Computed values

Calculations on a magnesium antisite on the tin site ($\mathrm{Mg_{Sn}}$) in Mg$_4$SnSe$_6$ in Cc (growth conditions giving the lowest defect formation energy) with r2SCAN+rVV10 with HSE06 band edges (remark: further charges may be stable) yield a ΔE$_f$(q = 0) with the Fermi energy at the VBM of 1.45 eV, a ΔE$_f$(q = -1) with the Fermi energy at the VBM of 2.76 eV and a ΔE$_f$(q = -2) with the Fermi energy at the VBM of 4.32 eV. With r2SCAN+rVV10 with HSE06 band edges, we obtain for Al on Sn's site in Cu2HgSnTe2Se2 in C2 (in the growth that favours it most) a ΔE$_f$(q = 0) with the Fermi energy at the VBM of 0.71 eV and a ΔE$_f$(q = -1) with the Fermi energy at the VBM of 0.75 eV. Calculations on Ga vacancy in monoclinic GaTe in C2/m (site 4i at 0.26 0 0.7, in the growth that favours it most) with r2SCAN+rVV10 with HSE06 band edges yield a ΔE$_f$(q = +1) with the Fermi energy at the VBM of 1.93 eV, a ΔE$_f$(q = -1) with the Fermi energy at the VBM of 1.70 eV, a ΔE$_f$(q = -2) with the Fermi energy at the VBM of 2.96 eV and a ΔE$_f$(q = -3) with the Fermi energy at the VBM of 4.33 eV. With r2SCAN with HSE06 band edges, we obtain for substitutional magnesium on the copper site ($\mathrm{Mg_{Cu}}$) in Cu$_3$PSe$_4$ (copper selenophosphate) in I$\bar{4}$2m (Wyck. 2a, frac. coords. 0 0 0, most defect-favoring growth limit) (remark: further charges may be stable) a ΔE$_f$(q = +1) with the Fermi energy at the VBM of 0.47 eV and a ΔE$_f$(q = 0) with the Fermi energy at the VBM of 1.40 eV. With r2SCAN with HSE06 band edges, we obtain for hydrogen in an interstitial position ($\mathrm{H_{i}}$) in AgCuS (silver copper sulfide) in Pnma (growth conditions giving the lowest defect formation energy) a ΔE$_f$(q = +1) with the Fermi energy at the VBM of 1.03 eV and a ΔE$_f$(q = -1) with the Fermi energy at the VBM of 2.25 eV. Calculations on hydrogen in an interstitial position ($\mathrm{H_{i}}$) in SrLaInO$_4$ in Pca2$_1$ (growth conditions giving the lowest defect formation energy) with r2SCAN with HSE06 band edges yield a ΔE$_f$(q = +1) with the Fermi energy at the VBM of -1.46 eV and a ΔE$_f$(q = -1) with the Fermi energy at the VBM of 4.72 eV. Calculations on substitutional aluminum on the silicon site ($\mathrm{Al_{Si}}$) in Na$_2$MgSi$_5$O$_{12}$ in P2/c (Wyckoff position 2f (0.5, 0.85, 0.25), growth conditions most favorable for the defect) with r2SCAN with HSE06 band edges (remark: further charges may be stable) yield a ΔE$_f$(q = 0) with the Fermi energy at the VBM of 0.90 eV and a ΔE$_f$(q = -1) with the Fermi energy at the VBM of 2.46 eV. With r2SCAN+rVV10 with HSE06 band edges, we obtain for substitutional indium on the cadmium site ($\mathrm{In_{Cd}}$) in Cd$_2$ZnTe$_3$ in Cc (Wyck. 4a, frac. coords. 0.0 0.25 0.5, most defect-favoring growth limit) (remark: further charges may be stable) a ΔE$_f$(q = +1) with the Fermi energy at the VBM of -0.75 eV and a ΔE$_f$(q = -1) with the Fermi energy at the VBM of 2.81 eV. Calculations on substitutional neodymium on the bismuth site ($\mathrm{Nd_{Bi}}$) in Rb$_2$Bi$_2$(SeO$_3$)$_3$F$_2$ in Cm (Wyck. 2a, frac. coords. 0.12 0 0.52, most defect-favoring growth limit) with r2SCAN with HSE06 band edges (remark: further charges may be stable; Its formation energy is below zero at every Fermi level, so either the crystal takes up this defect in bulk, or a competing phase that would limit it isn't listed) yield a ΔE$_f$(q = 0) with the Fermi energy at the VBM of -0.26 eV. Calculations on La on Y's site in Y(BH4)3 in Fm-3c (in equilibrium with the phases into which the crystal would decompose) with r2SCAN with HSE06 band edges (remark: further charges may be stable) yield a ΔE$_f$(q = 0) with the Fermi energy at the VBM of 0.68 eV. With r2SCAN with HSE06 band edges, we obtain for substitutional arsenic on the oxygen site ($\mathrm{As_{O}}$) in quartz (silica) in P3$_2$21 (growth conditions giving the lowest defect formation energy) (remark: further charges may be stable) a ΔE$_f$(q = +3) with the Fermi energy at the VBM of -2.84 eV, a ΔE$_f$(q = +2) with the Fermi energy at the VBM of -1.78 eV, a ΔE$_f$(q = +1) with the Fermi energy at the VBM of 0.41 eV, a ΔE$_f$(q = 0) with the Fermi energy at the VBM of 2.88 eV and a ΔE$_f$(q = -1) with the Fermi energy at the VBM of 8.04 eV. Calculations on La vacancy in La3BiO6 in R-3 (in the growth that favours it most) with r2SCAN with HSE06 band edges (remark: further charges may be stable) yield a ΔE$_f$(q = -2) with the Fermi energy at the VBM of 3.02 eV and a ΔE$_f$(q = -3) with the Fermi energy at the VBM of 4.16 eV.